Calculations on rhombohedral BiSbSeTe2 in R3m, #160 with PBE+D3(BJ) yield an atomic volume of 30.7 Å³ per atom.
Calculations on wurtzite GaN in P63mc (+3% shear strain between [1-100] and [0001]) with GGA-PBEsol yield a minimum optical phonon frequency ω_min at the Γ point (imaginary modes negative) of 137.7 cm-1.
With GGA-PBEsol, we obtain for trigonal Nb6WC2As5 in P3m1, #156 a mass density of 8.926 g/cc, a mean nearest-neighbour distance of 2.457 Å, an a-axis length of 3.222 Å, a unit-cell edge length c of 23.59 Å and a mean bond length between the As site and its 6 nearest neighbours of 2.594 Å.
Calculations on cubic MgMnFe4O8 in F-43m, #216 with PBE+U yield a calculated Eg sampled on the k-grid (possibly larger than the full-zone gap, set to 0 when less than 0.1 eV) of 1.62 eV.
With rev-vdW-DF2, we obtain for trigonal B2NAs in P3m1, #156 (at a pressure of 2 GPa) an atomic volume of 10.6 Å³ per atom.
Calculations on R8 silicon in R-3, #148 ((0001) plane strained biaxially by +2%) with PET-MAD-S 1.6 (machine-learned potential) (remark: without LO-TO splitting) yield a maximum zone-center phonon frequency (no LO-TO splitting) of 454 cm-1. In experiments on unstrained Si (diamond, Fd-3m), the highest zone-centre phonon is 520.2 cm⁻¹ (single crystal, 298 K, Raman scattering).
Calculations on Mn4ZnO8 in C2/m with GGA-PBE yield an atomic volume of 11.4 Å³ per atom.
With PET-MAD-S 1.6 (machine-learned potential), we obtain for rhombohedral HfZr2Al2N5 in R-3m, #166 a Voigt–Reuss–Hill shear modulus of 136.1 GPa, a VRH Young's modulus of 338.7 GPa, an elastic constant C11 of 395.2 GPa, an elastic constant C12 of 136.8 GPa, an elastic constant C13 of 108.8 GPa and an elastic constant C33 of 491.1 GPa.
With DFT-LDA, we obtain for tetragonal ordered PbZr0.5Ti0.5O3 in P4mm, #99 an E_form of -2.74 eV/atom.
With GGA-PBEsol, we obtain for tetragonal CaZnO2 in I41/amd, #141 a calculated Eg of 2.48 eV.
Calculations on tetragonal ordered CdSe0.5Te0.5 in P-4m2, #115 with PW91 yield a calculated minimum direct band gap of 0.477 eV.
Calculations on rhombohedral ordered LiTa0.5Nb0.5O3 in R3, #146 (uniaxial strain ε = -4.5% along [11-20]) with HSE yield a calculated Eg of 4.91 eV.